DFT results

trigonal Mg₂SnS₃ (#164)
functional: PET-OMAD-S (machine-learned potential)
formation energy: -1.11 eV/atom

cubic ZrZnCu₄ (#216)
functional: DFT (PBEsol)
lowest optical phonon at the zone centre (negative if imaginary): 99.40 cm⁻¹

cubic MgHe₂TiF₆ (#225)
functional: SevenNet-l3i5 (machine-learned potential)
longitudinal speed of sound in a polycrystal: 7.338 km/s
transverse speed of sound in a polycrystal: 3.761 km/s
elastic Debye temperature: 551.9 K

rhombohedral SrMgCu₂ (#160)
functional: SevenNet-l3i5 (machine-learned potential)
shear modulus (Hill average): 14.51 GPa
Young's modulus (Hill average): 38.24 GPa
elastic constant C11: 67.91 GPa
elastic constant C12: 29.07 GPa
elastic constant C13: 19.47 GPa
elastic constant C33: 49.58 GPa

orthorhombic NbAu (#51)
functional: OFR2
density of states within about 0.2 eV of the Fermi level: 0.707 states/eV per atom
mean Fermi velocity: 4.599 10⁵ m/s

triclinic NaHgBiBr₃Cl₃ (#1)
functional: DFT (PBEsol)
lowest optical phonon at the zone centre (negative if imaginary): 28.94 cm⁻¹
mean electronic relative permittivity: 3.700
long-wavelength refractive index (mean over directions): 1.923

monoclinic SrV₂O₆ (#12), under 4 GPa
functional: r2SCAN meta-GGA
lattice constant a: 9.057 Å
lattice constant b: 3.609 Å
lattice constant c: 7.268 Å
density: 4.234 g/cm³
mean distance to the nearest neighbour: 1.796 Å
shortest distance from O to its first shell of neighbours: 1.662 Å

antiperovskite La3InO (Pm-3m)
functional: DFT (PBEsol)
volume: 25.2 Å³/atom